{"compound": "tetragonal spinel LiZnNbO4", "method": "r²SCAN", "remark": "of the electrons alone, at long wavelengths", "birefringence": 0.0442}